Computed values

compound  space group  method  remark  ΔH$_{f}$ [eV/atom]
tetragonal Au2 In2 Sn3  I4/mmm, tetragonal  LDA  doubtful: it includes the strain energy of another functional's geometry  -0.03